Calculated properties

tetragonal GaMoSbO<sub>6</sub> (No. 102)
functional: r2SCAN shifted to the HSE06 gap
long-wavelength index of refraction: 2.22
high-frequency relative permittivity: 4.95
optical constant n at 589 nm: 2.68
optical anisotropy Δn in the long-wavelength limit: 0.181
589 nm birefringence: 0.313
direct-transition absorption onset at α = 1 × 10⁴ cm⁻¹: 2.00 eV

KCrOsO6 (P312)
functional: r2SCAN shifted to the HSE06 gap
long-wavelength index of refraction: 2.82
high-frequency relative permittivity: 7.97
optical constant n at 589 nm: 2.97
optical anisotropy Δn in the long-wavelength limit: 1.008
589 nm birefringence: 2.252
direct-transition absorption onset at α = 1 × 10⁴ cm⁻¹: 1.35 eV

triclinic Pd(AsF<sub>6</sub>)<sub>2</sub> (No. 2)
functional: r2SCAN+rVV10 shifted to the HSE06 gap
long-wavelength index of refraction: 1.53
high-frequency relative permittivity: 2.36
optical constant n at 589 nm: 1.56
optical anisotropy Δn in the long-wavelength limit: 0.082
589 nm birefringence: 0.097
Abbe no.: 26

tetragonal Mg<sub>2</sub>FeF<sub>6</sub> (No. 136)
functional: r2SCAN+U shifted to the HSE06 gap
long-wavelength index of refraction: 1.44
high-frequency relative permittivity: 2.06
optical constant n at 589 nm: 1.44
optical anisotropy Δn in the long-wavelength limit: 0.014
589 nm birefringence: 0.014
Abbe no.: 93

trigonal KMgRhCl<sub>6</sub> (No. 149)
functional: r2SCAN+rVV10 shifted to the HSE06 gap
long-wavelength index of refraction: 1.81
high-frequency relative permittivity: 3.27
optical constant n at 589 nm: 1.86
optical anisotropy Δn in the long-wavelength limit: 0.038
589 nm birefringence: 0.049
Abbe no.: 21

tetragonal Rb<sub>2</sub>PtI<sub>4</sub>Br<sub>2</sub> (No. 139)
functional: r2SCAN+rVV10 shifted to the HSE06 gap
long-wavelength index of refraction: 2.32
high-frequency relative permittivity: 5.40
optical constant n at 589 nm: 2.92
optical anisotropy Δn in the long-wavelength limit: 0.236
589 nm birefringence: 0.532
direct-transition absorption onset at α = 1 × 10⁴ cm⁻¹: 1.84 eV

monoclinic RaDyAgS<sub>3</sub> (No. 12)
functional: r2SCAN+rVV10 shifted to the HSE06 gap
long-wavelength index of refraction: 2.42
high-frequency relative permittivity: 5.84
optical constant n at 589 nm: 2.58
optical anisotropy Δn in the long-wavelength limit: 0.025
589 nm birefringence: 0.082
direct-transition absorption onset at α = 1 × 10⁴ cm⁻¹: 2.65 eV

monoclinic aluminum vanadate (No. 12)
functional: r2SCAN shifted to the HSE06 gap
long-wavelength index of refraction: 2.17
high-frequency relative permittivity: 4.73
optical constant n at 589 nm: 2.27
optical anisotropy Δn in the long-wavelength limit: 0.144
589 nm birefringence: 0.167
Abbe no.: 17

tetragonal Rb<sub>2</sub>CuFe(CN)<sub>6</sub> (No. 139)
functional: r2SCAN shifted to the HSE06 gap
long-wavelength index of refraction: 1.69
high-frequency relative permittivity: 2.84
optical constant n at 589 nm: 1.71
optical anisotropy Δn in the long-wavelength limit: 0.036
589 nm birefringence: 0.039
Abbe no.: 45

hexagonal K<sub>3</sub>Co<sub>2</sub>H<sub>9</sub> (No. 194)
functional: r2SCAN shifted to the HSE06 gap
long-wavelength index of refraction: 1.68
high-frequency relative permittivity: 2.82
optical constant n at 589 nm: 1.71
optical anisotropy Δn in the long-wavelength limit: 0.109
589 nm birefringence: 0.122
Abbe no.: 31

tetragonal C<sub>12</sub>H<sub>12</sub>Ag<sub>2</sub>N<sub>8</sub>Zn (No. 114)
functional: r2SCAN+rVV10 shifted to the HSE06 gap
long-wavelength index of refraction: 1.78
high-frequency relative permittivity: 3.16
optical constant n at 589 nm: 1.81
optical anisotropy Δn in the long-wavelength limit: 0.015
589 nm birefringence: 0.010
Abbe no.: 31

monoclinic CdIrBr<sub>6</sub> (No. 12)
functional: r2SCAN+rVV10 shifted to the HSE06 gap
long-wavelength index of refraction: 2.50
high-frequency relative permittivity: 6.25
optical constant n at 589 nm: 1.82
optical anisotropy Δn in the long-wavelength limit: 0.475
589 nm birefringence: 0.499
direct-transition absorption onset at α = 1 × 10⁴ cm⁻¹: 1.11 eV